First-principles data

formula  functional  decimal logarithm of the hole number density per cubic centimetre  log10 of the solid solubility limit in atoms/cm³  dopant supersaturation [eV]
4H-SiC, doped with 10^17.8 cm⁻³ Al, grown at 1400 °C with anion share 1  HSE06 defect energies in mass action  16.91  19.06  -0.811